Hf3Zr3C (space group P1) by AM05 (remark: doubtful: it includes the strain energy of another functional's geometry) -> ΔE_mix vs. P-31m Hf6C and P-31m Zr6C 1.409 meV/atom
ScAl2N3 (space group P-6m2), -0.75% uniaxial strain along [1-100] by PBEsol -> E(ε) − E(0) 0.313 meV/atom, uniaxial stress (tension positive) -1.147 GPa
L12 NbRu3 by HISS -> minimum optical phonon frequency ω_min at the Γ point (imaginary modes negative) 132.0 1/cm
tantalum digermanide (space group I4/mmm) by HSE06 -> formation energy -0.23 eV per atom
L10 AuCu by rVV10+SOC (remark: without LO-TO splitting) -> highest Γ-point phonon frequency 186 1/cm
YTaGa (space group P4/nmm) by r²SCAN+rVV10 -> density of states within about 0.2 eV of the Fermi energy 0.492 states/eV per atom
IrPt (space group R-3m) by r2SCAN -> resistivity–mean free path product in the basal plane 4.478 10⁻¹⁶ Ω m², ρλ along the c-axis 3.984 10⁻¹⁶ Ω m²
ilmenite CdSnO3 (space group R-3), +2.4% biaxial strain in the (10-10) plane, other dimensions held by r2SCAN -> theoretical direct band gap 1.621 eV; vs experiment: unstrained CdSnO3 (ilmenite, R-3): band gap 3.07 eV
YPd2Ge2 (space group I4/mmm), +0.5% uniaxial strain along [100] by HSE06 (remark: without LO-TO splitting) -> highest Γ-point phonon frequency 266 1/cm
LaGaAl3 (space group I4mm) by PBEsol+D3(BJ) -> formation energy -0.42 eV per atom
ordered Ga0.5Al0.5N (space group R3m), +2.4% biaxial strain in the (0001) plane by HSE06 -> theoretical VBM–CBM gap 3.65 eV
Al6P2As3Sb (space group Pmm2) by GFN1-xTB (tight binding) -> minimum optical phonon frequency ω_min at the Γ point (imaginary modes negative) -32.75 1/cm
Pd2PtSn (space group P4/mmm), -1.5% biaxial strain in the (001) plane by MACE-MPA-0 (machine-learned potential) -> E(ε) − E(0) 4.823 meV/atom, average in-plane stress (tensile positive) -3.155 GPa
ordered In0.5Al0.25Ga0.25Se (space group P1) by PET-OMAD-S (machine-learned potential) -> volume per atom 25.6 Å3/atom
Pt2Cu2InSn (space group I4mm) by PBEsol -> K0 150 GPa
Li2LuO6Br (space group R-3), at 8 GPa by PBEsol -> static k value 14.4
MgTi2B6 (space group P6/mmm) by PET-MAD-S 1.6 (machine-learned potential) -> G_Hill 194.2 GPa, isotropic Young's modulus in the Voigt–Reuss–Hill (VRH) scheme 420.2 GPa, elastic tensor component C11 463.5 GPa, elastic tensor component C12 33.17 GPa, elastic tensor component C13 38.63 GPa, elastic tensor component C33 366.4 GPa
Ba2Bi2O2Se3 (space group C2/m) by MACE-MPA-0 (machine-learned potential) -> minimum optical phonon frequency ω_min at the Γ point (imaginary modes negative) 46.72 1/cm
Mo6RuAl (space group Pm-3) by PBEsol (remark: doubtful) -> electron-phonon interaction constant lambda 2.126, mean free path le of conduction electrons at 300 K 0.861 nm
CuPN2 (space group I-42d), -2.4% biaxial strain in the (110) plane by r2SCAN -> static k value 10.2
TaGaP (space group P4/nmm) by HSE06 (remark: without LO-TO splitting) -> highest Γ-point phonon frequency 348 1/cm
V2Ru (space group P-3m1) by PBEsol -> elastic tensor component C33 386.3 GPa, elastic tensor component C44 139.2 GPa, Poisson's ratio (Hill) 0.305, polycrystalline longitudinal sound velocity 6.893 km/s, polycrystalline transverse sound velocity 3.654 km/s, Debye temperature derived from elastic moduli 517.6 K
Sr2ScNbO6 (space group Fm-3m) by MACE-MPA-0 (machine-learned potential) -> G_Hill 86.05 GPa, isotropic Young's modulus in the Voigt–Reuss–Hill (VRH) scheme 215.6 GPa, elastic tensor component C11 281.6 GPa, elastic tensor component C12 77.10 GPa, elastic tensor component C44 76.67 GPa, Poisson's ratio (Hill) 0.253
CsAlSe2 (space group C2/c) by mTASK -> hole effective mass mh* harmonically averaged over directions 1.744 mₑ
ordered Cd0.4Zn0.6S0.4Se0.6 (space group R3m) by AM05 -> electron effective mass 0.10 mₑ
LaAg5F8 (space group I-4m2) by r2SCAN -> volume per atom 15.3 Å3/atom
TlInBi2S4 (space group R-3m), 1 + 1 superlattice by HSE06 -> formation energy -0.38 eV per atom
NaTlFe2Se4 (space group C2) by r2SCAN (remark: doubtful: it relaxed to a cell whose proportions differ from the given one's by over 8%) -> largest local spin magnetic moment μ_spin 3.395 Bohr magnetons
ordered Cd0.5Zn0.5S0.75Se0.25 (space group Cmm2), +1.2% uniaxial strain along [010] by r2SCAN -> volume per atom 23.2 Å3/atom
K2InCoO4 (space group Cm) by PBEsol -> volume per atom 18.5 Å3/atom
ordered Ba0.5Sr0.5CaGe (space group Pmn21) by HSE06 -> volume per atom 32.3 Å3/atom
LaYNb4Ru6 (space group I4/mmm) by SOGGA -> volume per atom 17.0 Å3/atom